DFT results

At the hybrid DFT (HSE06) level, interstitial Ga in wurtzite BeO (P63mc) (in the lowest form on its migration path) (remark: not checked against measurements) shows a V$_{rel}$ (q = +3, E$_{F}$ = VBM) of 16.7 Å^3 and a trace of the relaxation volume tensor for q = +3, E$_{F}$ at the CBM of 40.7 Å^3.

According to DFT (r2SCAN), the complex formed by Hf incorporated on the Al sublattice and a N self-interstitial in aluminum nitride (AlN) (charge +1, C1 but nearly Cs symmetry, atom: the defect's N, with 1 N, 2 Al and 1 Hf as neighbours) (remark: the structure changed as it relaxed) has a highest single-atom vibrational wavenumber with all other atoms frozen of 984 cm^-1, an Einstein wavenumber along the intermediate principal axis (all other atoms fixed) of 573 cm^-1 and an Einstein wavenumber along the softest principal axis (all other atoms fixed) of 438 cm^-1.